DFT results

When monoclinic Sn$_{2}$ZrS$_{4}$Se$_{2}$ (space group Cm) is calculated with HSE06+D3, the calculated E$_{g}$ (direct) is 1.919 eV.
When tetragonal CdTl$_{2}$MgF$_{6}$ (space group P4/mmm) (at 3 gigapascals) is calculated with M06-HF, the calculated E$_{g}$ (direct) is 11.68 eV.
When rhombohedral AuSr$_{2}$P (space group R3m) is calculated with LC-ωPBE+SOC, the calculated E$_{g}$ (direct) is 5.031 eV, the modulus of rigidity (Hill average) is 16.18 GPa, the E$_{VRH}$ is 41.27 GPa, the stiffness matrix element C11 is 61.66 GPa, the stiffness matrix element C12 is 22.43 GPa and the stiffness matrix element C13 is 16.23 GPa.
When trigonal B$_{6}$NP$_{4}$As (space group P3m1) (at 2.5 gigapascals) is calculated with LDA, the calculated E$_{g}$ (direct) is 0.303 eV.
When tetragonal Hg$_{2}$CdMgSe$_{4}$ (space group I-42m) is calculated with HSE06, the calculated E$_{g}$ (direct) is 1.108 eV.
When triclinic C$_{16}$H$_{16}$N$_{2}$S$_{4}$ (space group P-1) (at 4 gigapascals) is calculated with HSE06+D3, the calculated E$_{g}$ (direct) is 2.683 eV.
When tetragonal PbGeAs$_{2}$ (space group I-42d) (at 1 gigapascals) is calculated with r2SCAN+rVV10 (remark: doubtful: the gap is so narrow that the bands may be crossed or inverted), the calculated E$_{g}$ (direct) is 0.028 eV.
When cubic Hg$_{3}$SnS$_{4}$ (space group P-43m) ((001) plane strained biaxially by +2%, remaining dimensions unchanged) is calculated with evGW0@PBEsol, the calculated E$_{g}$ (direct) is 1.567 eV.
We ran HSE06@PBE on Ca2AsI (space group P3m1) (+2.25% shear strain between [0001] and [1-100]) and found that its calculated E$_{g}$ (direct) is 2.794 eV.
When monoclinic HfPbRb$_{2}$Se$_{4}$ (space group P2/m) is calculated with HSE06, the calculated E$_{g}$ (direct) is 1.363 eV.
We ran HSE06 on orthorhombic scandium(III) selenide (Sc$_{2}$Se$_{3}$) (space group Fddd) (+1.5% [001] uniaxial strain) and found that its calculated E$_{g}$ (direct) is 1.474 eV. In experiments on unstrained Sc2Se3 (Fddd), the band gap is 2.13 eV.
When orthorhombic BiNS$_{2}$F$_{6}$ (space group Cmmm) is calculated with EV93, the calculated E$_{g}$ (direct) is 2.232 eV.